Task: estimate the r2SCAN result for Co1 Ge4 Pd1 Y2 (space group Amm2).
Answer: bulk elastic modulus 111 GPa

Q: What does r2SCAN give for Ga1 Ru4 Sc5 (space group P4/mmm)?
A: The bulk elastic modulus is 132 GPa.

Task: estimate the r2SCAN result for NbMn3Ga2C2 (space group P3m1).
Answer: bulk elastic modulus 147 GPa

Q: What does r2SCAN give for Co1 Sn2 Zr2 (space group C2/m)?
A: The bulk elastic modulus is 113 GPa.

Task: estimate the r2SCAN result for Al4 Ba1 Ru1 (space group Pmma).
Answer: bulk elastic modulus 56 GPa

Task: estimate the r2SCAN result for Co6 V1 W1 (space group P-6m2).
Answer: bulk elastic modulus 258 GPa

Task: estimate the r2SCAN result for As2 Ba1 Cu1 Ni1 (space group I-4m2).
Answer: bulk elastic modulus 65 GPa

Q: What does r2SCAN give for In1 Ir1 Tb1 (space group P-62m)?
A: The bulk elastic modulus is 120 GPa.